Computed values

GGA-PBEsol gives AuAsTe₄ (space group C2/m, monoclinic) (at 4.5 GPa) an average DOS within approximately ±0.2 eV of the Fermi level of 0.442 states/eV per atom.
SCAN gives L10 VIr an average DOS within approximately ±0.2 eV of the Fermi level of 0.997 states/eV per atom and a mean magnitude of the group velocity on the Fermi surface of 4.680 10⁵ m/s.
HSE gives Sc2SnSb (space group R-3m) (on the lattice of Sc2SnAs) an average DOS within approximately ±0.2 eV of the Fermi level of 0.276 states/eV per atom and a mean magnitude of the group velocity on the Fermi surface of 7.520 10⁵ m/s.
r2SCAN+SOC predicts that Cu₂Au (space group Cmcm, orthorhombic) has an average DOS within approximately ±0.2 eV of the Fermi level of 0.310 states/eV per atom.
LDA predicts that Ta₃In (space group Pm3̄n, cubic) (at 6 GPa) has an average DOS within approximately ±0.2 eV of the Fermi level of 1.406 states/eV per atom.
vdW-DF-cx predicts that W₂IrCo (space group I4/mmm, tetragonal) has an average DOS within approximately ±0.2 eV of the Fermi level of 0.497 states/eV per atom and a mean magnitude of the group velocity on the Fermi surface of 6.334 10⁵ m/s.
BEEF-vdW predicts that NbPt3 (space group P4/mmm) has an average DOS within approximately ±0.2 eV of the Fermi level of 0.826 states/eV per atom, a mean magnitude of the group velocity on the Fermi surface of 5.430 10⁵ m/s, a G_VRH of 82.40 GPa, an E_Hill of 218.5 GPa, an elastic stiffness constant C11 of 360.7 GPa and an elastic stiffness constant C12 of 106.8 GPa.
rSCAN predicts that TiVCo2Sb2 (space group P-4m2) has an average DOS within approximately ±0.2 eV of the Fermi level of 0.433 states/eV per atom, a spin polarisation in the vicinity of the Fermi level of 98.62 % and a largest local spin magnetic moment μ_spin of 1.610 μ_B.